{"compound": "orthorhombic NbTaN2", "space_group": "Imm2, #44", "method": "DFT-PBEsol", "lattice constant a [Å]": 2.928, "lattice constant b [Å]": 5.726, "lattice constant c [Å]": 5.071, "density [g/cm³]": 11.79, "mean distance to the nearest neighbour [Å]": 2.214, "shortest distance between two atoms [Å]": 2.214}